Crystal  Space group  Theory  Highest long-lived on-site d-electron moment in the paramagnetic (PM) phase [μB]  Largest instantaneous d-shell magnetic moment [μB]
strontium manganese fluoride SrMn₂F₆  P3̄1m, no. 162  PBEsol+DMFT  4.917  4.925